Simulation summary

compound & space group & method & bulk elastic modulus [GPa] \\
\hline
ZnAlBO4 & Pnma & DFT-PBEsol & 186 \\
NbMoCN & Pmm2 & DFT-PBEsol & 353 \\